[HSE06-D3(BJ)//r2SCAN+rVV10] low-cristobalite SiO2(101) with 4.9 single silanol groups per square nanometre, reaction O-SiMe3* + H → O-SiMe2(CH2)* + H2 (hydrogen abstraction by a radical; following O-H* + SiMe3(NMe2) → O-SiMe3* + HNMe2; the grafted Si is bonded to one O of the surface), 1.63 nm² cell (remark: not checked against measurements): Ea from the adsorbed state = 0.37 eV, ΔE‡ measured from the infinitely separated reactants = 0.36 eV, energy barrier of the reverse surface reaction, from adsorbed products = 0.41 eV, maximum uphill energy along the full pathway through desorption, from any state to any later one = 0.37 eV
[HSE06-D3(BJ)//r2SCAN+rVV10] H-terminated Si(100)-(2×1), one H per surface dimer atom, reaction Si-H* + Mo(MeCp)(CO)2(NO) → Si-Mo(CO)2(NO)* + MeCpH (Mo(MeCp)(CO)2(NO) = dicarbonyl(methylcyclopentadienyl)(nitrosyl)molybdenum), 1.18 nm² cell (remark: r2SCAN+rVV10 missed its lab check on barriers): activation barrier relative to the adsorbed state = 2.08 eV, transition-state level, with the zero of energy at the separated reactants = 1.38 eV
[r2SCAN+rVV10] amorphous AlN network, reaction Al-N + NH3 → Al-NH2 + H-N of one molecule with one Al-N bond, at one 2.06 Å bond picked for a low transition state, with the attacked Al bonded to 5 N, and the leaving N to 4 Al at angles of 99°, 116° and 137° to the bond (remark: barely checked against measurements; a learned potential made the glass; other bonds change too; probably about 0.2 eV too low, to judge by coupled cluster on molecules; the search is unsure in glasses with a metal; includes the molecule's move from another atom, where it may react more easily; next to no barrier is left with zero-point energy): reaction barrier measured from the molecule's most stable state beside the bond = 0.04 eV
[HSE06-D3(BJ)//r2SCAN+rVV10] Si0.5Ge0.5(100)(2×1) with one H per dimer atom, etch step (*Ge)2(*SiH)GeH + Cl2(g) → (*Ge)2GeHCl + *SiHCl (Cl2 breaking the Ge-Si dimer bond), 1.22 nm² cell (remark: r2SCAN+rVV10 missed its lab check on barriers; a lower path may exist; one random arrangement of the alloy): Ea from the adsorbed state = 0.48 eV, relative energy of the transition state, with the separated reactants as zero = 0.23 eV, Eb,rev = 3.51 eV, maximum energy climb along the reaction path, from any state to a later one = 0.48 eV
[optB88-vdW//r2SCAN+rVV10] Ru(0001) (clean surface), reaction HfCpCl3 → Hf(C5H5)Cl2* + Cl* (HfCpCl3 = trichloro(cyclopentadienyl)hafnium), 1.01 nm² cell (remark: r2SCAN+rVV10 missed its lab check on barriers; the adsorbed molecule has a nearly broken bond): activation barrier relative to the adsorbed state = 0.58 eV
[r2SCAN+rVV10] a-Si3N4 slab terminated by NH2 (4.3 nm⁻²) and NH (4.3 nm⁻²), reaction N-H* + SiH2I2 → N-SiH2I* + HI, 1.16 nm² cell (remark: this method missed its lab check on barriers; its edge-sharing tetrahedra may be unusually reactive; one patch of a glass that a learned potential made; the adsorbed molecule has a nearly broken bond; the slab has a lower form): activation barrier relative to the adsorbed state = 0.44 eV